DFT results

La6Sb3Se2S [C2/m], +1.5% uniaxial strain along [010] by DFT-PBEsol → lowest zone-center optical phonon frequency (negative if imaginary) 55.31 cm⁻¹
RaMgAsH [P3m1] by DFT (r2SCAN) → lowest zone-center optical phonon frequency (negative if imaginary) 87.61 cm⁻¹
Hf2Ti2GeSi [P4mm] by MACE-MPA-0 (machine-learned potential) → lowest zone-center optical phonon frequency (negative if imaginary) 89.49 cm⁻¹
K2NiF4-type Ca2SiO4 by DFT-PBEsol → lowest zone-center optical phonon frequency (negative if imaginary) 193.2 cm⁻¹, mean electronic dielectric constant ε_∞ 3.799, direction-averaged n(0) 1.949, Δn (n_e − n_o) 0.009 [measured: Ca2SiO4 (larnite): refractive index = 1.715 (at 589 nm, single tabulated value); Ca2SiO4 (β, P21/c): size of the birefringence = 0.016]